According to transition-state theory on r²SCAN+rVV10 (no better than guessing on published processes), the initial uptake of tricarbonyl(trimethylenemethane)ruthenium with no inhibitor on bare Rh(111) surface relative to amorphous SiO2 with 4.1 OH nm⁻² (precursor partial pressure 10 Pa) (remark: this method missed its lab check on sticking probabilities; first steps on ideal surfaces, not a film's selectivity; one patch of a glass that a learned potential made; the limits are for a further step that takes 1 s or no time; the reference surface relaxed to a lower form; the slab has a lower form; this approach missed its lab check on selectivity; uptake on Rh(111) may be too high) has a lower bound on log10(r_uptake on Rh(111) / r_uptake on SiO2) at 250 °C of 7.3, a lower bound on log10(r_uptake on Rh(111) / r_uptake on SiO2) at 350 °C of 7.0, an upper bound of log_10(r_Rh(111)/r_SiO2), r = uptake rate, at 250 °C of 8.8 and an upper bound of log_10(r_Rh(111)/r_SiO2), r = uptake rate, at 350 °C of 10.3.